Within HSEsol, CoPt3Mn4 (C2/m) (remark: not the ground state) is found to have an electronic density of states near the Fermi level (within about 0.2 eV) of 0.388 states/eV per atom, a spin polarisation near the Fermi level of -36.37 % and a largest local magnetic moment (spin contribution) of 4.179 μ_B.
Hf3In2 (R-3m, #166) (P = 2 GPa) was studied in GGA-PBEsol, where its electronic density of states near the Fermi level (within about 0.2 eV) equals 0.953 states/eV per atom.
Within HSE12s, MoOs3 (Pmmn) (+0.75% biaxial strain in the (100) plane) is found to have an electronic density of states near the Fermi level (within about 0.2 eV) of 0.644 states/eV per atom, a total energy per atom referenced to zero strain of 4.063 meV per atom and a direction-averaged in-plane stress σip (positive for tension) of 6.072 GPa.
Within HSE06, La2Cu2AlGa5 (Amm2, #38) (under uniaxial strain of -2.4% in the [001] direction) is found to have an electronic density of states near the Fermi level (within about 0.2 eV) of 0.312 states/eV per atom, a total energy per atom referenced to zero strain of 3.296 meV per atom and a uniaxial tensile stress (negative in compression) of -2.179 GPa.